CaMgSi2Al in I-4m2, No. 119 by DFT-PBEsol (remark: doubtful: two programs disagree under PBEsol) → volume 19.6 Å³/atom
intermetallic HfPtZn in Cmcm, No. 63 by hybrid DFT (HSE06) → density of states within about 0.2 eV of the Fermi level 0.247 states/eV per atom, shear modulus (Hill average) 60.04 GPa, Young's modulus (Hill average) 160.9 GPa, Poisson's ratio (Hill average) 0.340, longitudinal speed of sound in a polycrystal 4.183 km/s, transverse speed of sound in a polycrystal 2.062 km/s
LaOsSi3 in I4mm, on the lattice of LaFeSi3 by hybrid DFT (HSE06) → density of states within about 0.2 eV of the Fermi level 0.281 states/eV per atom
Cd5Se3Te2 in R3m, No. 160, -0.75% uniaxial strain along [0001] by DFT-PBEsol → lowest optical phonon at the zone centre (negative if imaginary) 20.62 cm⁻¹
Rb2SCl4IBr in I4mm, No. 107 by GW (G0W0 from HSE06) → calculated smallest direct gap 3.725 eV
cesium niobium chloride (CsNbCl6) in R-3, No. 148, at 4 GPa by hybrid DFT (HSE06) → calculated smallest direct gap 3.425 eV
aluminum niobium oxide (AlNbO4) in Cmmm, No. 65, -3% uniaxial strain along [100] by hybrid DFT (HSE06) → longest distance from Nb to its first shell of neighbours 1.982 Å, mean transverse strain 0.281 %
yttrium scandium indium phosphide (YSc2InP) in P4/mmm, No. 123 by HISS → volume 24.9 Å³/atom
Al2BPAs2 in P3m1, No. 156, +1% biaxial strain in the (0001) plane, other dimensions held by hybrid DFT (HSE06) → calculated band gap 1.06 eV
zinc-blende BeS in F-43m, +2% uniaxial strain along [001] by DFT (r2SCAN) → calculated band gap 3.51 eV [observed: unstrained BeS (F-43m): band gap = 5.5 eV]
In5N2PSbAs in Cm by DFT-PBEsol → formation energy 0.07 eV/atom
HfTaIr4Zn2 in P4/mmm by PET-OMat-S (machine-learned potential) → bulk modulus 220 GPa
intermetallic NiAl5 in C2/m, No. 12 by DFT (LDA) → density of states within about 0.2 eV of the Fermi level 0.385 states/eV per atom, Drude plasma energy (mean over directions) 7.483 eV, resistivity times mean free path, ρλ (mean over directions) 8.847 10⁻¹⁶ Ω m²
ZnInGaSe3Te in P1 by SevenNet-l3i5 (machine-learned potential) (remark: without LO-TO splitting) → highest zone-center phonon 221 cm-1
lithium niobite (LiNbO2) by SOGGA (remark: without LO-TO splitting) → highest zone-center phonon 708 cm-1
magnesium cadmium zinc sulfide (MgCdZnS3) in Cm, No. 8 by DFT-PBEsol → static dielectric constant 8.4
intermetallic Ag5Pt in Pmmm, No. 47 by DFT-PBEsol → volume 16.3 Å³/atom
intermetallic LaCu2Zn2 in I4/mmm, No. 139 by r2SCAN+D3(BJ) → volume 17.7 Å³/atom
hafnium zirconium platinum nitride (HfZr3Pt2N2) in P3m1, No. 156 by MACE-MPA-0 (machine-learned potential) → lowest optical phonon at the zone centre (negative if imaginary) 49.61 cm⁻¹
CsTlCu2Cl4 in I222 by HSEsol+SOC → calculated band gap 3.57 eV
rhenium germanide (ReGe) in P213, No. 198, on the lattice of ReSi by hybrid DFT (HSE06) → calculated band gap 0.00 eV
intermetallic YPdAg4 in F-43m, No. 216 by DFT-PBEsol → volume 18.3 Å³/atom
cesium yttrium sulfide (CsYS2) in R-3m, No. 166 by hybrid DFT (HSE06) → calculated band gap 3.10 eV
Si10GeC in Cm, No. 8 by DFT-PBEsol → volume 18.3 Å³/atom